1. substitutional Ga at the Σ5(310)[001] symmetric tilt grain boundary in fcc Ag, one Ga atom per 0.27 nm² of GB area, tension normal to the GB at 0 K, lateral lattice parameters fixed, 40-site bicrystal, minimum width 4.1 Å, GB spacing 13 Å: r2SCAN (remark: not checked against measurements; usually a few % past an instability) ideal tensile strength (maximum normal stress) 9.9 GPa
2. Ge [Fd-3m, no. 227], tensile axis [111], superimposed isotropic tension held at 2 GPa, remaining stresses relaxed, with the hydrostatically expanded crystal as the stress and strain reference: RPBE (remark: not checked against measurements) ideal tensile strength (ITS, first local maximum in true stress) 8.60 GPa, engineering strain corresponding to the ideal tensile strength 15 %
3. N1 Ta1 [Fm-3m, no. 225], under uniaxial tension along [110], all other stress components relaxed: PBEsol (remark: the same calculation in r2SCAN missed its lab check; in r2SCAN the structure is unstable, or nearly so, even before it's strained; earlier instabilities weren't tested) ideal tensile strength (ITS, first local maximum in true stress) 12.4 GPa
4. a perfect crystal of fcc Ir, pulled normal to (111) at 0 K with the lateral lattice held and no shear, in its smallest cell, which allows no slip: PBEsol (remark: not checked against measurements) ideal tensile strength (maximum normal stress) 56.1 GPa
5. Ga1 N1 [P63mc, no. 186], wurtzite phase, under uniaxial tensile stress in the [10-10] direction: PBEsol (remark: the same calculation in r2SCAN missed its lab check) ideal tensile strength (ITS, first local maximum in true stress) 38.4 GPa
6. Σ9 (114)[1-10] symmetric tilt grain boundary in bcc Mo, T = 0 K, tension ⊥ GB, fixed transverse cell, 36-site bicrystal, min. width 4.5 Å, GB–GB distance 14 Å, E_cut = 450 eV: PBEsol (remark: not checked against measurements; usually a few % past an instability) ideal tensile strength (maximum normal stress) 29.6 GPa
7. Al1 N1 [P63mc, no. 186], wurtzite phase, under uniaxial tensile stress in the [2-1-13] direction: PBEsol (remark: the same calculation in r2SCAN missed its lab check) ideal tensile strength (ITS, first local maximum in true stress) 41.8 GPa
8. Al1 Ni1 [Pm-3m, no. 221], stretched along [111] with all other stress components relaxed to a constant 8 GPa hydrostatic pressure, stress and strain in excess of their hydrostatic values: PBEsol (remark: not checked against measurements; in r2SCAN an instability sets in before the peak) ideal tensile strength (ITS, first local maximum in true stress) 28.5 GPa, engineering strain corresponding to the ideal tensile strength 25 %
9. N1 Ti1 [Fm-3m, no. 225], stretched along [111] with all other stress components relaxed to a constant 4 GPa hydrostatic pressure, stress and strain in excess of their hydrostatic values: r2SCAN (remark: not checked against measurements; in r2SCAN an instability sets in before the peak) ideal tensile strength (ITS, first local maximum in true stress) 117.9 GPa, engineering strain corresponding to the ideal tensile strength 42.5 %
10. Si [Fd-3m, no. 227], ordered Be-for-Si substitution (1 per 16 Si sites), charge-neutral Si15Be cell with F-43m symmetry, under [111] uniaxial tensile stress, remaining stresses zero: HSE06 on r2SCAN geometries (remark: not checked against measurements; a rough estimate, from a coarse k-mesh; earlier instabilities weren't tested) estimated ideal tensile strength σ_ideal at the r2SCAN peak-stress strain 22.9 GPa
11. As1 Ga1 [F-43m, no. 216], under uniaxial tension along [110], all other stress components relaxed: PBEsol (remark: the same calculation in r2SCAN missed its lab check) ideal tensile strength (ITS, first local maximum in true stress) 11.7 GPa
12. B interstitial at the Σ3 [1-10](111) symmetrical tilt boundary of bcc W, one B atom per 0.17 nm² of GB area, tension normal to the GB at 0 K, lateral lattice parameters fixed, 30-site bicrystal, minimum width 4.5 Å, GB spacing 14 Å: PBEsol (remark: not checked against measurements; usually a few % past an instability) ideal tensile strength (maximum normal stress) 44.2 GPa
13. N1 Zr1 [Fm-3m, no. 225], under uniaxial tension along [100], all other stress components relaxed: RPBE (remark: the same calculation in r2SCAN missed its lab check; in r2SCAN an instability sets in before the peak) ideal tensile strength (ITS, first local maximum in true stress) 25.4 GPa
14. Al [Fm-3m, no. 225], under uniaxial tension along [100], all other stress components relaxed: PBEsol (remark: the same calculation in r2SCAN missed its lab check; in r2SCAN an instability sets in before the peak) ideal tensile strength (ITS, first local maximum in true stress) 13.4 GPa
15. Co [P63/mmc, no. 194], tensile axis [2-1-10], superimposed isotropic tension held at 2 GPa, remaining stresses relaxed, with the hydrostatically expanded crystal as the stress and strain reference: RPBE (remark: not checked against measurements; the functionals may not fail in the same way) ideal tensile strength (ITS, first local maximum in true stress) 8.47 GPa, engineering strain corresponding to the ideal tensile strength 6.8 %
16. SiO2 [P3121], α-quartz structure, in tension along [10-10], other stresses relaxed: RPBE (remark: the same calculation in r2SCAN missed its lab check; another distortion may set in much earlier; the crystal gives way abruptly) ideal tensile strength (ITS, first local maximum in true stress) 53.8 GPa
17. Co1 Si2 [Fm-3m, no. 225], cubic fluorite phase, [100] tensile loading, zero lateral and shear stresses: PBEsol (remark: the same calculation in r2SCAN missed its lab check; in r2SCAN an instability sets in before the peak) ideal tensile strength (ITS, first local maximum in true stress) 41.2 GPa
18. RuSi [Pm-3m], in tension along [111], other stresses relaxed: r2SCAN (remark: this method missed its lab check; in r2SCAN an instability sets in before the peak) ideal tensile strength (ITS, first local maximum in true stress) 21.4 GPa, σ_ideal/E 0.103
19. La2 O3 [P-3m1, no. 164], A-type structure, in tension along [0001], other stresses relaxed: RPBE (remark: the same calculation in r2SCAN missed its lab check) ideal tensile strength (ITS, first local maximum in true stress) 7.17 GPa
20. In1 P1 [F-43m, no. 216], ordered Sc-for-In substitution (1 per 8 In sites), charge-neutral In7ScP8 cell with F-43m symmetry, under [111] uniaxial tensile stress, remaining stresses zero: r2SCAN (remark: not checked against measurements; earlier instabilities weren't tested) ideal tensile strength (ITS, first local maximum in true stress) 12.2 GPa, engineering strain corresponding to the ideal tensile strength 16.8 %, solute-induced relative change in the host's ideal strength in tension -3.4 %
21. Rh [Fm-3m, no. 225], tensile axis [111], superimposed isotropic tension held at 2 GPa, remaining stresses relaxed, with the hydrostatically expanded crystal as the stress and strain reference: r2SCAN (remark: not checked against measurements; run without spin, though a magnetic state lies lower at the highest stress; in r2SCAN an instability sets in before the peak) ideal tensile strength (ITS, first local maximum in true stress) 38.0 GPa, engineering strain corresponding to the ideal tensile strength 20 %
22. Hf1 O2 [P21/c, no. 14], baddeleyite-type, a < b < c setting, β = 100°, fully relaxed uniaxial tension in the [10-1] direction: r2SCAN (remark: this method missed its lab check; the functionals may not fail in the same way) ideal tensile strength (ITS, first local maximum in true stress) 17.4 GPa, σ_ideal/E 0.107
23. MoSi2 [I4/mmm], C11b structure, under a constant hydrostatic tension of 2 GPa, in tension along [100], other stresses relaxed, stress and strain counted from the hydrostatic state: RPBE (remark: not checked against measurements; in r2SCAN an instability sets in before the peak) ideal tensile strength (ITS, first local maximum in true stress) 33.2 GPa, engineering strain corresponding to the ideal tensile strength 15 %
24. perfect crystal of fcc Cu, pulled normal to (113) at 0 K with the lateral lattice held and no shear, in its smallest cell, which allows no slip: r2SCAN (remark: not checked against measurements) ideal tensile strength (maximum normal stress) 23.1 GPa
25. MgO [Fm-3m], in tension along [111], other stresses relaxed: RPBE (remark: the same calculation in r2SCAN missed its lab check; in r2SCAN an instability sets in before the peak) ideal tensile strength (ITS, first local maximum in true stress) 64.0 GPa
26. Mo1 P1 [P-6m2, no. 187], WC structure, under uniaxial tensile stress along [2-1-10]: r2SCAN (remark: this method missed its lab check) ideal tensile strength (ITS, first local maximum in true stress) 25.0 GPa, σ_ideal/E 0.083
27. Li1 Nb1 O3 [R3c, no. 161], LiNbO3 structure, under uniaxial tensile stress along [10-10]: r2SCAN (remark: this method missed its lab check; the functionals may not fail in the same way) ideal tensile strength (ITS, first local maximum in true stress) 9.91 GPa, σ_ideal/E 0.056
28. Si2 W1 [I4/mmm, no. 139], structure type C11b, tensile axis [100], superposed hydrostatic tension held at 2 GPa, other stresses relaxed, hydrostatic state taken as zero stress and strain: PBEsol (remark: not checked against measurements; in r2SCAN an instability sets in before the peak) ideal tensile strength (ITS, first local maximum in true stress) 35.2 GPa, engineering strain corresponding to the ideal tensile strength 14.2 %
29. Al2 Au1 [Fm-3m, no. 225], cubic fluorite phase, [111] tensile loading, zero lateral and shear stresses: r2SCAN (remark: this method missed its lab check) ideal tensile strength (ITS, first local maximum in true stress) 17.8 GPa, σ_ideal/E 0.125
30. Al1 Ru1 [Pm-3m, no. 221], stretched along [100] with all other stress components relaxed to a constant 8 GPa hydrostatic pressure, stress and strain in excess of their hydrostatic values: RPBE (remark: not checked against measurements) ideal tensile strength (ITS, first local maximum in true stress) 24.0 GPa, engineering strain corresponding to the ideal tensile strength 15 %
31. InAs [F-43m], in tension along [110], other stresses relaxed: HSE06 on r2SCAN geometries (remark: the same calculation in r2SCAN missed its lab check; a rough estimate, from a coarse k-mesh) estimated ideal tensile strength σ_ideal at the r2SCAN peak-stress strain 10.8 GPa
32. C1 Si1 [P63mc, no. 186], 4H, tensile loading ∥ [2-1-13], uniaxial stress state: r2SCAN (remark: this method missed its lab check) ideal tensile strength (ITS, first local maximum in true stress) 50.1 GPa, σ_ideal/E 0.096